Calculated properties

| Formula | Space group | System | Functional | Remark | Result |
|---|---|---|---|---|---|
| wolframite-type NiMoO4 | P2/c | (010) surface | r²SCAN | - | γ$_{surf}$ 0.73 J m-2 |
| Ag2GeTe2Se | Imm2 | - | r2SCAN+rVV10 | - | mean atomic volume 28.8 Å³/atom |
| Ta$_{6}$MoFe (114) surface | I4/mmm | - | r²SCAN | - | H$_{2}$O adsorption energy (r2SCAN) -0.79 eV; NH$_{3}$ adsorption energy (r2SCAN) -1.12 eV; ΔE$_{ad}$(H$_{2}$O) − ΔE$_{ad}$(NH$_{3}$) from DFT with r²SCAN 0.334 eV |
| Zn$_{2}$AlO$_{2}$N | Cmc2$_{1}$ | - | r2SCAN+rVV10 | - | calculated density 5.03 g/cm3; energy relative to the most stable decomposition products 22 meV atom⁻¹; atomisation energy per atom 4.65 eV/atom |
| CsGeTaS$_{5}$ | P-1 | - | r²SCAN | - | mean atomic volume 27.6 Å³/atom |
| ordered In$_{0.5}$GaAl$_{0.5}$O$_{3}$ | P-1 | - | r²SCAN | - | calculated bandgap energy 2.99 eV |
| Ag$_{3}$GeP$_{7}$ | P2$_{1}$/m | - | a search for surface states (r2SCAN) | - | calculated E$_{g}$(surface, semilocal) 0.34 eV |
| CaLa$_{2}$PtO$_{6}$ (110) surface | P2$_{1}$/c | - | r2SCAN+rVV10 | may be polar | γ$_{surf}$ 1.74 J m-2 |